First-principles data

## Cu6InO8Cl in No. 225
r²SCAN results
μ_0M_s: 0.12 T
electron spin polarisation at εF: 90 %

## Pb2Cu3B4O11 in No. 13
r²SCAN+U results
μ_0M_s: 0.049 T

## AmTc2O8 in No. 164
r²SCAN+rVV10 results
μ_0M_s: 0.48 T
electron spin polarisation at εF: 100 %

## Mg2Nb2MoO8 in No. 15
r²SCAN+U results
μ_0M_s: 0.079 T

## CrRh12Ir3 in P4/mmm
r²SCAN results
μ_0M_s: 0.089 T
electron spin polarisation at εF: 5 %

## PuO2Cl2 in No. 62
r²SCAN results
μ_0M_s: 0.22 T

## Fe4RhPd in F-43m
r²SCAN results
μ_0M_s: 1.85 T
electron spin polarisation at εF: -50 %

## YSc in No. 62
r²SCAN results
μ_0M_s: 0.27 T
electron spin polarisation at εF: -9 %

## CeMnO4 in No. 119
r²SCAN+U results
μ_0M_s: 0.41 T
electron spin polarisation at εF: 35 %

## Sr2UNpS6 in No. 14
r²SCAN+rVV10 results
μ_0M_s: 0.22 T

## PuZrF6 in R-3m
r²SCAN+U results
μ_0M_s: 0.39 T

## MgIrCl6 in C2
r²SCAN+rVV10 results
μ_0M_s: 0.064 T
electron spin polarisation at εF: -99 %

## Fr2CuMnS4 in Fddd
r²SCAN+rVV10 results
μ_0M_s: 0.10 T

## Tl2VBr4 in No. 55
r²SCAN+U+rVV10 results
μ_0M_s: 0.17 T

## Ce4Pu3O12 in No. 2
r²SCAN+U results
μ_0M_s: 0.63 T
electron spin polarisation at εF: 100 %

## CaLaCuFeO6 in Pc
r²SCAN+U results
μ_0M_s: 0.21 T
electron spin polarisation at εF: 100 %